{"compound": "ordered In0.5Al0.5P0.5As0.5", "space_group": "R3m", "method": "HSE06@PBE", "calculated widest gap near the Fermi level [eV]": 1.272, "calculated gap between filled and empty levels [eV]": 1.272}
{"compound": "Ca3PI3", "space_group": "I4_132", "system": "neutral Cu_i, 28-atom cell", "method": "r2SCAN meta-GGA", "largest shift of a host atom [Å]": 0.367}
{"compound": "Ga2Li3", "space_group": "R-3m", "system": "neutral C_i, 35-atom cell, Ga-rich", "method": "r2SCAN meta-GGA", "remark": "doubtful: it includes the strain energy of another functional's geometry", "formation energy [eV]": 2.91}
{"compound": "ordered Ge0.75Si0.25O2", "space_group": "C2/m", "system": "neutral Va_Ge (site 2 of 2), 36-atom cell", "method": "DFT-LDA", "remark": "doubtful: the moment doesn't fit the electron count, so bands are partly filled on this k-mesh", "net spin moment of the cell [μB]": 3.416, "largest spin moment on one atom [μB]": 0.301}
{"compound": "Sb2SeTe2", "space_group": "P1", "system": "neutral Va_Se (6-fold site), 30-atom cell", "method": "PBE+D3(BJ)", "mean outward shift of the defect site's first shell of neighbours [Å]": -0.085, "largest shift of a host atom [Å]": 0.390}
{"compound": "ordered In0.625Ga0.25Al0.125Sb", "space_group": "Amm2", "system": "neutral Li_i, 32-atom cell", "method": "r2SCAN meta-GGA", "largest shift of a host atom [Å]": 0.076}
{"compound": "BiSb3S3Te3", "space_group": "Cm", "system": "freestanding sheet, 2 layers", "method": "DFT-LDA", "calculated band gap [eV]": 0.21}
{"compound": "FeNi(010) slab", "space_group": "Cmmm", "system": "5.4 Å film", "method": "GGA-PBE", "work function [eV]": 4.67}